Calculated properties

## otherwise H-passivated Si(001)-2×1 surface, reaction BH2* + H* → BH* + H2(g) (elimination from an adsorbed fragment; the group's H leaves with the other site's H) at the two atoms of one dimer (Si-BH2 and Si-H), slab model with a 2.36 nm² lateral cell
transition-state theory on r²SCAN+rVV10 results
remark: not checked against measurements
lg(k/s⁻¹) at 400 °C: -6.6
lg(k/s⁻¹) at 600 °C: -2.0
lg(k/s⁻¹) at 800 °C: 0.8
lg(k/s⁻¹) at 1000 °C: 2.8

## amorphous SiO2 with 4.1 OH per nm², reaction O-H* + (O)2WF4* → (O)3WF3* + HF (later ligand exchange; following O-H* + WF6 → O-WF5* + HF and then O-H* + O-WF5* → (O)2WF4* + HF; the grafted W is bonded to two O of the surface), 1.45 nm² cell
transition-state theory on RPBE//r²SCAN+rVV10 results
remark: r2SCAN+rVV10 missed its lab check on barriers; a higher saddle may lie on the way; may be largely strain; one patch of a glass that a learned potential made
lg(k/s⁻¹) at 100 °C: -20.9
lg(k/s⁻¹) at 200 °C: -14.0
lg(k/s⁻¹) at 300 °C: -9.5
lg(k/s⁻¹) at 400 °C: -6.3

## clean Si(001)-(2×1) with one Ge atom in the nearest equivalent top-layer site not bonded to the reaction site, reaction SiH3CH3(g) → SiH2CH3* + H* (dissociative adsorption) at the two atoms of one dimer (bare Si and bare Si), slab model with a 2.36 nm² lateral cell
transition-state theory on r²SCAN+rVV10 results
remark: this method missed its lab check on barriers
log10 k (s⁻¹) for barrier crossing from the adsorbed state, 800 °C: 10.8
log10 k (s⁻¹) for barrier crossing from the adsorbed state, 1000 °C: 11.1